Simulation summary

At the PBEsol on HSE06 geometries level, In on Ga's site next to Mn on Ga's site in wurtzite GaN in P63mc (charge +2, spin 1, about C1 symmetry, nucleus: Ga with 4 N at 1.92 to 2.04 Å, 3.24 Å from the atom with the most spin, mean of 2 alike) shows a quadrupole coupling eQVzz/h of ⁶⁹Ga of 31.3 MHz and a net spin on the atom (in its Voronoi cell) of 0.010 electrons.

At the HSE06 level, the (Be_Ga–Be_Ga) defect complex in β-gallium sesquioxide in C2/m, no. 12 (charge -1, spin 1/2, on the Ga site with 4 O at a mean 1.84 Å and the Ga site with 4 O at a mean 1.84 Å, about Cs symmetry, nucleus: Ga with 4 O at 1.83 to 1.87 Å, 3.45 Å from the atom with the most spin, mean of 2 alike) shows a quadrupole coupling eQVzz/h of ⁶⁹Ga of 18.5 MHz, a field-gradient asymmetry η of 0.54, a net spin on the atom (in its Voronoi cell) of -0.001 electrons and a net p spin on the atom (in its PAW sphere) of -0.001 electrons.